Calculated properties

HfMo2O8 [C2/m] was studied in optB86b-vdW, where its density ρ equals 5.11 g/cm³ and its E_compound − E_competing phases equals 16 meV/atom.

Within r²SCAN0, Zn8Ti7NbF48 [R-3] is found to have a density ρ of 3.66 g/cm³ and an E_compound − E_competing phases of 5 meV/atom.